formula, case, functional, remark, initial-state In 1s core-level shift (CLS) from the mean In binding energy in the defect-free film [eV], initial-state chemical shift of the In 1s XPS binding energy from the same atom's defect-free value [eV]
amorphous InGaZnO4, "In atom (bonded to 5 O; to 6 O without the defect; 2.41 Å from the defect) at interstitial H (charge -1; as a hydroxyl; nearest metals Ga at 2.3 Å, In at 2.4 Å, Ga at 2.4 Å, Ga at 2.6 Å and In at 3.0 Å)", r2SCAN, "not checked against measurements; a learned potential made the glass; metals trap two of the electrons, and in HSE06 such forms are almost never as stable as charge +1; includes a lasting rearrangement of the glass; without the cell's charged background, about 0.2 eV higher per unit of positive charge; with the core hole its sign may differ", 0.26, 0.41